1. AgBaBr5Cu (C2/c): r2SCAN+U+rVV10 Ag 4d projected DOS at the Fermi level (states/eV per Ag atom) 0.46, Ba 5d projected DOS at the Fermi level (states/eV per Ba atom) 0.022, Cu 3d projected DOS at the Fermi level (states/eV per Cu atom) 0.65, Br 4p projected DOS at the Fermi level (states/eV per Br atom) 0.33
2. CaIn2Mg5 (Immm): r2SCAN Ca 3d projected DOS at the Fermi level (states/eV per Ca atom) 0.43, In 5s projected DOS at the Fermi level (states/eV per In atom) 0.057, In 5p projected DOS at the Fermi level (states/eV per In atom) 0.43
3. Al2Pd8Ta (C2/m): r2SCAN Ta 5d projected DOS at the Fermi level (states/eV per Ta atom) 1.02, Pd 4d projected DOS at the Fermi level (states/eV per Pd atom) 0.26, Al 3p projected DOS at the Fermi level (states/eV per Al atom) 0.39
4. CuSnTe2 (P2/m): r2SCAN+rVV10 Cu 3d projected DOS at the Fermi level (states/eV per Cu atom) 0.10, Sn 5s projected DOS at the Fermi level (states/eV per Sn atom) 0.21, Sn 5p projected DOS at the Fermi level (states/eV per Sn atom) 0.058, Te 5s projected DOS at the Fermi level (states/eV per Te atom) 0.007, Te 5p projected DOS at the Fermi level (states/eV per Te atom) 0.32
5. Au2InMg (P2/m): r2SCAN Au 5d projected DOS at the Fermi level (states/eV per Au atom) 0.064, In 5s projected DOS at the Fermi level (states/eV per In atom) 0.20, In 5p projected DOS at the Fermi level (states/eV per In atom) 0.34
6. In2PtZr (Cmcm): r2SCAN Zr 4d projected DOS at the Fermi level (states/eV per Zr atom) 0.77, Pt 5d projected DOS at the Fermi level (states/eV per Pt atom) 0.16, In 5s projected DOS at the Fermi level (states/eV per In atom) 0.017, In 5p projected DOS at the Fermi level (states/eV per In atom) 0.13
7. LaOs4As12 (Im-3): r2SCAN La 5d projected DOS at the Fermi level (states/eV per La atom) 0.17, La 4f projected DOS at the Fermi level (states/eV per La atom) 0.17, Os 5d projected DOS at the Fermi level (states/eV per Os atom) 0.94, As 4s projected DOS at the Fermi level (states/eV per As atom) 0.011, As 4p projected DOS at the Fermi level (states/eV per As atom) 0.37
8. Fe3Ge2Zr (P63/mmc): r2SCAN Zr 4d projected DOS at the Fermi level (states/eV per Zr atom) 0.65, Fe 3d projected DOS at the Fermi level (states/eV per Fe atom) 0.72, Ge 4s projected DOS at the Fermi level (states/eV per Ge atom) 0.024, Ge 4p projected DOS at the Fermi level (states/eV per Ge atom) 0.21
9. Ag3MgSr3 (C2/m): r2SCAN Sr 4d projected DOS at the Fermi level (states/eV per Sr atom) 0.64, Ag 4d projected DOS at the Fermi level (states/eV per Ag atom) 0.025
10. Ir2MgRhY3Zn2 (Amm2): r2SCAN Y 4d projected DOS at the Fermi level (states/eV per Y atom) 0.60, Rh 4d projected DOS at the Fermi level (states/eV per Rh atom) 0.26, Ir 5d projected DOS at the Fermi level (states/eV per Ir atom) 0.33, Zn 3d projected DOS at the Fermi level (states/eV per Zn atom) 0.009
11. IrMgRhZn (F-43m): r2SCAN Rh 4d projected DOS at the Fermi level (states/eV per Rh atom) 0.84, Ir 5d projected DOS at the Fermi level (states/eV per Ir atom) 0.87, Zn 3d projected DOS at the Fermi level (states/eV per Zn atom) 0.032
12. As2MnO2Sr2Zn2 (I4/mmm): r2SCAN Sr 4d projected DOS at the Fermi level (states/eV per Sr atom) 0.032, Mn 3d projected DOS at the Fermi level (states/eV per Mn atom) 0.11, Zn 3d projected DOS at the Fermi level (states/eV per Zn atom) 0.001, As 4s projected DOS at the Fermi level (states/eV per As atom) 0.004, As 4p projected DOS at the Fermi level (states/eV per As atom) 0.015, O 2p projected DOS at the Fermi level (states/eV per O atom) 0.048
13. Cu5GaSc6 (Cmmm): r2SCAN Sc 3d projected DOS at the Fermi level (states/eV per Sc atom) 0.76, Cu 3d projected DOS at the Fermi level (states/eV per Cu atom) 0.11, Ga 4s projected DOS at the Fermi level (states/eV per Ga atom) 0.020, Ga 4p projected DOS at the Fermi level (states/eV per Ga atom) 0.44
14. Al2AuPtSr (P4/nmm): r2SCAN Sr 4d projected DOS at the Fermi level (states/eV per Sr atom) 0.61, Pt 5d projected DOS at the Fermi level (states/eV per Pt atom) 0.24, Au 5d projected DOS at the Fermi level (states/eV per Au atom) 0.097, Al 3p projected DOS at the Fermi level (states/eV per Al atom) 0.61
15. HfCuAl (Imma): r2SCAN Hf 5d projected DOS at the Fermi level (states/eV per Hf atom) 0.96, Cu 3d projected DOS at the Fermi level (states/eV per Cu atom) 0.15, Al 3p projected DOS at the Fermi level (states/eV per Al atom) 0.29
16. RhPdP (Pnma): r2SCAN Rh 4d projected DOS at the Fermi level (states/eV per Rh atom) 0.22, Pd 4d projected DOS at the Fermi level (states/eV per Pd atom) 0.11, P 3p projected DOS at the Fermi level (states/eV per P atom) 0.14
17. Ba2RhZn3Ge4 (P-4m2): r2SCAN Ba 5d projected DOS at the Fermi level (states/eV per Ba atom) 0.61, Rh 4d projected DOS at the Fermi level (states/eV per Rh atom) 1.26, Zn 3d projected DOS at the Fermi level (states/eV per Zn atom) 0.017, Ge 4s projected DOS at the Fermi level (states/eV per Ge atom) 0.071, Ge 4p projected DOS at the Fermi level (states/eV per Ge atom) 0.61
18. Al2Cr3V (P4mm): r2SCAN V 3d projected DOS at the Fermi level (states/eV per V atom) 0.99, Cr 3d projected DOS at the Fermi level (states/eV per Cr atom) 0.45, Al 3p projected DOS at the Fermi level (states/eV per Al atom) 0.12
19. Cu5GeP (P4/mmm): r2SCAN Cu 3d projected DOS at the Fermi level (states/eV per Cu atom) 0.12, Ge 4s projected DOS at the Fermi level (states/eV per Ge atom) 0.075, Ge 4p projected DOS at the Fermi level (states/eV per Ge atom) 0.46, P 3p projected DOS at the Fermi level (states/eV per P atom) 0.40
20. Ir3O8Ru (Immm): r2SCAN Ru 4d projected DOS at the Fermi level (states/eV per Ru atom) 0.81, Ir 5d projected DOS at the Fermi level (states/eV per Ir atom) 0.71, O 2p projected DOS at the Fermi level (states/eV per O atom) 0.25
21. B2CoTa2 (P4/mbm): r2SCAN Ta 5d projected DOS at the Fermi level (states/eV per Ta atom) 0.45, Co 3d projected DOS at the Fermi level (states/eV per Co atom) 0.43, B 2p projected DOS at the Fermi level (states/eV per B atom) 0.088
22. Pd9TeZr2 (P4/mmm): r2SCAN Zr 4d projected DOS at the Fermi level (states/eV per Zr atom) 0.41, Pd 4d projected DOS at the Fermi level (states/eV per Pd atom) 0.30, Te 5s projected DOS at the Fermi level (states/eV per Te atom) 0.024, Te 5p projected DOS at the Fermi level (states/eV per Te atom) 1.37
23. MgNi6Sc5 (Immm): r2SCAN Sc 3d projected DOS at the Fermi level (states/eV per Sc atom) 0.53, Ni 3d projected DOS at the Fermi level (states/eV per Ni atom) 0.43
24. Ag3Au4Cu2 (C2/m): r2SCAN Cu 3d projected DOS at the Fermi level (states/eV per Cu atom) 0.097, Ag 4d projected DOS at the Fermi level (states/eV per Ag atom) 0.049, Au 5d projected DOS at the Fermi level (states/eV per Au atom) 0.069